- OH-terminated amorphous SiO2 (4.1 OH nm⁻²), reaction Hacac → acac* + H* (by O-H scission, opening one of the surface's Si-O bonds; Hacac = acetylacetone (enol)), 10 Pa gas pressure, 1.45 nm² cell: transition-state theory on r²SCAN+rVV10 (remark: this method missed its lab check on sticking probabilities; one patch of a glass that a learned potential made; the slab has a lower form; with estimated vibrations) Arrhenius activation energy for reaction from the adsorbed state (250 °C) 1.34 eV, log10 of the first-order pre-exponential factor for reaction of the adsorbed species in s⁻¹ at 250 °C 12.0, lg(k/s⁻¹) for the reaction starting from the adsorbed state, 250 °C -0.9, log10 of the back-reaction rate constant in s⁻¹ at 250 °C 1.4, log10(r_fwd / s⁻¹) per site at 250 °C, reverse reaction neglected -4.4